Calculated properties

| Crystal | Space group | Method | Remark | Result |
|---|---|---|---|---|
| CsAgF3 | #140 | r²SCAN+rVV10 | - | maximum on-site magnetic moment 0.42 μ_B; volume magnetization μ0M 0.00 T; energetic preference for ferromagnetism over the lowest-lying alternative ordering -14 meV per magnetic atom |
| Nd2Tl | #194 | GGA-PBE | 4f moments left out | maximum on-site magnetic moment 0.28 μ_B; volume magnetization μ0M 0.10 T; absolute DOS spin polarization at EF 38 %; energetic preference for ferromagnetism over the lowest-lying alternative ordering 5 meV per magnetic atom |